Simulation summary

Q: What does PBEsol give for BaZnGe [P63/mmc] (+1.6% biaxial strain in the (0001) plane)?
A: The frequency of the lowest Γ-point optical mode (negative values denote imaginary frequencies) is 64.12 cm⁻¹.

Task: estimate the HSE06 result for MoRhCu2 [P4/mmm] (remark: doubtful: it relaxed to a cell whose proportions differ from the given one's by over 8%; without LO-TO splitting).
Answer: maximum zone-center phonon frequency (no LO-TO splitting) 233 cm⁻¹